We ran GGA-PBEsol on GeC2N4 (Pn-3m, #224) (cell parameters taken from SiC2N4) (remark: without LO-TO splitting) and found that its highest optical phonon frequency at Γ is 2618 cm⁻¹.